DFT results

Crystal & Space group & Case & Functional & Remark & Result \\
\hline
Cd2STe & Pmn21 & at 1 GPa & DD-PBE0 & - & theoretical smallest direct gap 1.318 eV \\
ordered Sn$_{0.25}$Ge$_{0.75}$O & P1 & (001) in-plane biaxial strain of +2.25%, no out-of-plane cell relaxation & HSE06 & - & theoretical smallest direct gap 2.423 eV \\
RhVGe & F-43m & - & HLE16 & doubtful: the gap is so narrow that the bands may be crossed or inverted & theoretical smallest direct gap 0.465 eV \\
ordered Mg$_{0.25}$Cd$_{0.25}$Zn$_{0.5}$O & Cmmm & sheared by +1.5% between the [010] and [001] axes & HSE06 & - & theoretical smallest direct gap 2.522 eV; energy relative to the unstrained cell 0.443 meV/atom; shear stress 0.893 GPa \\